Compound, Space group, System, observed, Method, Remark, Result
NiPd, "Pmmn, orthorhombic", "AFM, alternating (110) planes", -, revPBE, -, calculated band gap 0.00 eV
InCr3N4, "Pm-3m, cubic", -, -, LDA, not the ground state, volume 9.5 Å³/atom
Sn2Ni5Ag, "Pm, monoclinic", -, -, MACE-MPA-0 (machine-learned potential), -, lowest optical phonon at the zone centre (negative if imaginary) 82.94 cm⁻¹
BiPb3Sb5Te12, -, 2D slab, -, r²SCAN+rVV10, doubtful: it includes the strain energy of another functional's geometry, energy of formation -0.20 eV/atom
cubic AlLaO3, Pm-3m, +3% uniaxial strain along [110], "unstrained AlLaO3 (rhombohedral perovskite, R-3c): density 6.51 g/cm³", r2SCAN, -, density 6.426 g/cm³; mean distance to the nearest neighbour 2.052 Å; shortest distance from La to its first shell of neighbours 2.673 Å; longest distance from La to its first shell of neighbours 2.758 Å; mean transverse strain -0.599 %
PbFe2BaO6, "P4/mmm, tetragonal", under biaxial strain of -0.8% in the (001) plane, -, PBEsol, -, calculated band gap 0.00 eV
HgPbS2, "R3m, rhombohedral", -, -, r²SCAN+rVV10, -, calculated band gap 0.98 eV
Zn4MgO5, "R-3m, rhombohedral", [0001]–[11-20] shear strain: +2.25%, -, PBE, -, hole mass (harmonic mean over directions) 1.147 m_e; energy relative to the unstrained cell 0.916 meV/atom; shear stress 1.281 GPa
AlIn2P2As, "P3m1, trigonal", -, -, WC, -, hole mass (harmonic mean over directions) 0.133 m_e
Mo3LiS6, "P-3m1, trigonal", -, -, r²SCAN+rVV10, -, density of states within about 0.2 eV of the Fermi level 0.530 states/eV per atom
Ti2ScKO6, "Amm2, orthorhombic", at 10 gigapascals, -, PBEsol, -, calculated band gap 2.28 eV
HfSSe, -, "2D slab, biaxial in-plane strain ε = -1%", -, LDA, -, ionization energy 5.92 eV
Ti3Co3Ge2Si, P-62m, -0.5% biaxial strain in the (0001) plane, -, LDA, -, largest spin moment on one atom 0.000 μB
LaZrBr2, -, "sheet, +1.2% biaxial strain in its plane", -, PBEsol, -, density of states within about 0.2 eV of the Fermi level 1.191 states/eV per atom
MgCuSbBr, P4/mmm, -, -, PET-OMat-S (machine-learned potential), -, energy of formation -0.23 eV/atom
Si2GeO6, C222, at 5 GPa, -, r2SCAN, -, volume 14.0 Å³/atom